Simulation summary

formula	symmetry	theory	result
Sn2Ge3Si3	No. 38	SevenNet-0 (machine-learned potential)	heat of formation 0.08 eV atom⁻¹
Cs2Rb2BeAs2	No. 166	DFT-HSE06	harmonic mean of the directional hole effective masses 1.370 m0; modulus of rigidity (Hill average) 5.32 GPa; VRH Young's modulus 14.15 GPa; elastic stiffness c11 23.47 GPa; elastic stiffness c12 9.95 GPa; elastic stiffness c13 6.88 GPa